Simulation summary

* Rb2SiS3 (C2/m), Cs substituting for Rb (5-fold site), 1 in 12: hybrid DFT (HSE06) (remark: doubtful: it includes the strain energy of another functional's geometry) ΔE_sub -0.07 eV
* ZrTaC2, thin film exposing the (010) face, ca. 9 Å thick, outermost tantalum exchanged for tungsten: GAM N(E) within ~0.2 eV of E_F 0.298 states/eV per atom
* SrCuInSe3 (P21/m, no. 11): HISS+SOC m_e* 0.18 m0
* MgScCu2, thin film exposing the (10-10) face, ca. 11 Å thick, in the ordered crystal's own setting, outermost Cu sites occupied by Au: DFT-PBEsol ⟨d_NN⟩ 2.571 Å, vertical height h between the lowest and highest atoms 10.20 Å, d_NN between a substituted site and the rest of the film 2.623 Å
* LaYBi(100) (P4/nmm, no. 129), t_film = 11.5 Å: hybrid DFT (HSE06) N(E) within ~0.2 eV of E_F 0.877 states/eV per atom
* Hf3TaSe8 (P-3m1, no. 164), neutral Ta-on-Hf antisite (Ta(Hf)) (site 1 of 2), relative to the pure elements, supercell of 36 atoms: optB88-vdW (remark: doubtful: it includes the strain energy of another functional's geometry) E_form 2.04 eV
* MgZrZn2 (P4/mmm), (110) surface, 8.7 Å film: r2SCAN+SOC γ_surf 1.28 J/m2
* hexagonal GST-147: hybrid DFT (HSE06) theoretical max. energy gap near E_F 0.549 eV, theoretical energy gap between occupied and unoccupied states 0.549 eV; vs lab value: GeSb4Te7 (amorphous): optical gap 0.5 eV (film, optical transmission)
* Ti4GaC2 (Cmcm, no. 63), neutral Ti vacancy (V(Ti)) (14-fold site), supercell of 42 atoms: DFT (r2SCAN) maximum displacement of a host atom from its unrelaxed position 0.263 Å
* Hf2Ti3Rh (R-3m, no. 166), neutral Ti-on-Hf antisite (Ti(Hf)), relative to the pure elements, supercell of 24 atoms: DFT (r2SCAN) (remark: doubtful: it includes the strain energy of another functional's geometry) E_form 0.28 eV
* Pt3Cu2 (P4/m, no. 83): MEAM (force field) C44 71.27 GPa, polycrystalline Poisson's ratio ν (Hill average) 0.386, polycrystalline longitudinal elastic wave velocity v_l 4.039 km/s, aggregate shear-wave velocity V_S 1.741 km/s, Debye temperature from elastic constants 243.4 K
* ordered LaBiO2I0.5Br1.5 (I4mm, no. 107): PBEsol+D3(BJ) (remark: doubtful: it relaxed to a cell whose proportions differ from the given one's by over 8%) volume 20.6 Å³/atom
* Ca2AlSi (Amm2), (010) surface, 6.6 Å film: r2SCAN+D3(BJ)-ATM N(E) within ~0.2 eV of E_F 0.554 states/eV per atom
* monoclinic Ba2CoSi2O7: hybrid DFT (HSE06) theoretical max. energy gap near E_F 4.534 eV, theoretical energy gap between occupied and unoccupied states 4.534 eV, maximum local spin moment 2.617 μB
* TiZr2Ga2 (P4/mbm, no. 127): hybrid DFT (HSE06) E_f -0.63 eV/atom
* cadmium sulphide (CdS) (R3m, no. 160), neutral Cd vacancy (V(Cd)) (site 2 of 3), 24-atom cell, S-rich growth conditions: OFR2 (remark: doubtful: it includes the strain energy of another functional's geometry) E_form 2.76 eV
* CaBSi(11-20) (P-6m2, no. 187), t_film = 10.6 Å: WC (remark: doubtful: it includes the strain energy of another functional's geometry) γ_surf 1.60 J/m2
* MnNi3Zn2 (P4/mmm), In substituting for Zn, 1 in 8: DFT-PBEsol N(E) within ~0.4 eV of E_F 0.580 states/eV per atom, spin polarization P close to the Fermi level -4.48 %, total magnetic moment per cell 17 μB, maximum local spin moment 3.332 μB
* CrTiHfN3 (P3m1, no. 156): OFR2 (remark: not the ground state) net spin moment 0.31 μB per atom
* TiVGe (Pnma, no. 62): PET-MAD-S 1.6 (machine-learned potential) volume 15.1 Å³/atom
* Mg3Zr4(0001) (P63/m, no. 176), t_film = 9.9 Å: mBEEF (remark: doubtful: it includes the strain energy of another functional's geometry) γ_surf 1.24 J/m2
* ZrWMo2S8 (P3m1, no. 156), Bi at the Zr position (Bi(Zr)), substituted fraction x = 1/4: DFT (r2SCAN) (remark: doubtful: it includes the strain energy of another functional's geometry) ΔE_sub 5.89 eV
* Ba3Ga5 (P63/mmc, no. 194), neutral Ba vacancy (V(Ba)) (18-fold site), 32-atom cell, Ga-rich growth conditions: hybrid DFT (HSE06) (remark: doubtful: it includes the strain energy of another functional's geometry) E_form 0.03 eV
* Mg2La3In4 (C2/m, no. 12): DFT (LDA) N(E) within ~0.2 eV of E_F 0.627 states/eV per atom